With PBE+D3(BJ), we obtain for a neutral sulfur interstitial in WMoS4 (#164) (48-atom cell, μi = μi(pure element)) a formation enthalpy of 2.27 eV. With PBE, we obtain for a neutral missing rubidium atom in CsRbI2 (#166) (28-atom cell, μi = μi(pure element)) a formation enthalpy of 4.20 eV. With PBE, we obtain for a neutral titanium antisite on the hafnium site in HfTiS4 (#7) (24-atom cell, μi = μi(pure element)) a formation enthalpy of 1.01 eV. With PBE+D3(BJ), we obtain for a neutral S-on-In antisite (site 1 of 4) in In4TeSe2S (R3m) (32-atom cell, from the pure elements) (remark: doubtful) a formation enthalpy of 2.04 eV. Calculations on a neutral Al vacancy (site 2 of 2) in Al2B3N5 (R3m) (40-atom cell, from the pure elements) with rSCAN (remark: doubtful: it includes the strain energy of another functional's geometry) yield a formation enthalpy of 8.09 eV. Calculations on a neutral Li interstitial in PbSnSe2 (R-3m) (28-atom cell, from the pure elements) with MACE-MPA-0 (machine-learned potential) yield a formation enthalpy of -0.71 eV. With PBEsol, we obtain for a neutral missing selenium atom (site 1 of 2) in Cd3Hg3Se2Te4 (#1) (24-atom cell, μi = μi(pure element)) a formation enthalpy of 1.90 eV. Calculations on a neutral tellurium antisite on the sulfur site (site 3 of 3) in a sheet of Hf2Te3S3 (biaxial strain ε∥ = +1%, cell size 32 atoms, pure-element references) with MACE-MPA-0 (machine-learned potential) yield a formation enthalpy of 0.96 eV. Calculations on a neutral missing magnesium atom (site 1 of 2) in Mg2Zn3O5 (#160) (30-atom cell, μi = μi(pure element)) with PET-OMat-S (machine-learned potential) yield a formation enthalpy of 8.05 eV. With MACE-MPA-0 (machine-learned potential), we obtain for a neutral magnesium interstitial in MgSe2O5 (#60) (32-atom cell, μi = μi(pure element)) a formation enthalpy of -1.58 eV. With r²SCAN, we obtain for a neutral missing titanium atom in Ba2ZrTiO6 (#225) (40-atom cell, μi = μi(pure element)) a formation enthalpy of 16.51 eV. With PET-OMat-S (machine-learned potential), we obtain for a neutral missing selenium atom in Zn2SeTe (#115) (32-atom cell, μi = μi(pure element)) a formation enthalpy of 3.16 eV. Calculations on a neutral hydrogen interstitial in 2H-MoTe2 (supercell size: 24 atoms, chemical potential limit: Te-rich) with SevenNet-0 (machine-learned potential) (remark: doubtful: it includes the strain energy of another functional's geometry) yield a formation enthalpy of 0.47 eV. With PBE, we obtain for a neutral missing oxygen atom in KPd2O3 (#166) (24-atom cell, μi = μi(pure element)) (remark: doubtful: it includes the strain energy of another functional's geometry) a formation enthalpy of 1.98 eV. Calculations on a neutral magnesium antisite on the silicon site in MgIr2Si (#225) (32-atom cell, μi = μi(pure element)) with PET-OMAD-S (machine-learned potential) yield a formation enthalpy of 0.12 eV. With PET-MAD-S 1.6 (machine-learned potential), we obtain for a neutral missing selenium atom in TiSe (#194) (supercell size: 36 atoms, chemical potential limit: Ti-rich) a formation enthalpy of 1.51 eV. With PBE, we obtain for a neutral missing sulfur atom (site 2 of 4) in Hf3ZrS8 (#164) (36-atom cell, μi = μi(pure element)) (remark: doubtful: it includes the strain energy of another functional's geometry) a formation enthalpy of 3.78 eV. Calculations on a neutral oxygen interstitial in Ba2IrO4 (#139) (35-atom cell, μi = μi(pure element)) with MACE-MPA-0 (machine-learned potential) yield a formation enthalpy of 0.38 eV. Calculations on a neutral missing gallium atom in CsGaS2-mC16 (32-atom cell, μi = μi(pure element)) with SevenNet-l3i5+D3(BJ) (machine-learned potential) yield a formation enthalpy of 3.39 eV. With LDA, we obtain for a neutral gallium antisite on the lithium site in LiGa (#227) (supercell size: 32 atoms, chemical potential limit: Li-rich) (remark: doubtful: it includes the strain energy of another functional's geometry) a formation enthalpy of 1.95 eV. Calculations on a neutral H interstitial in B2CS (R3m) (28-atom cell, from the pure elements) with PBEsol yield a formation enthalpy of 1.28 eV. With PBE+D3(BJ), we obtain for a neutral Bi-on-Te antisite (site 3 of 6) in Bi5SbTe9 (Cm) (30-atom cell, from the pure elements) a formation enthalpy of 0.71 eV. Calculations on a neutral missing silver atom in LiAgTa2O6 (#146) (40-atom cell, μi = μi(pure element)) with SevenNet-0 (machine-learned potential) yield a formation enthalpy of -0.31 eV. With MACE-MPA-0 (machine-learned potential), we obtain for a neutral missing nitrogen atom in V4C3N (#221) (32-atom cell, μi = μi(pure element)) a formation enthalpy of 0.70 eV.